Simulation summary

1. Rb2NaRhF6 (Fm-3m, cubic): DFT-r2SCAN elastic modulus c11 97.0 GPa, elastic modulus c12 25.2 GPa, elastic modulus c44 23.4 GPa
2. RbTlZn2Cl6 (C2/c): r²SCAN+rVV10 rubidium electric field gradient (Vzz) -1.08 ×10²¹ V/m², Rb-site field-gradient asymmetry parameter 0.94, abs(CQ) for Rb 3.49 MHz, highest nuclear quadrupole resonance frequency of rubidium 1.99 MHz, thallium electric field gradient (Vzz) -1.66 ×10²¹ V/m², Tl-site field-gradient asymmetry parameter 0.88
3. La4MgAl2 (R-3m, rhombohedral): DFT-r2SCAN magnesium electric field gradient (Vzz) -0.18 ×10²¹ V/m², Mg-site field-gradient asymmetry parameter 0.00, abs(CQ) for Mg 0.888 MHz, highest nuclear quadrupole resonance frequency of magnesium 0.266 MHz, aluminum electric field gradient (Vzz) -0.27 ×10²¹ V/m², Al-site field-gradient asymmetry parameter 0.00
4. ErPdGe (Imm2, orthorhombic): DFT-r2SCAN product of resistivity and electron mean free path along the least favourable axis 49.8 ×10⁻¹⁶ Ω m²